ordered CdSe₀.₂Te₀.₈ (R3m, No. 160) was studied in DFT (LDA), where its atomic volume equals 32.3 Å³ per atom.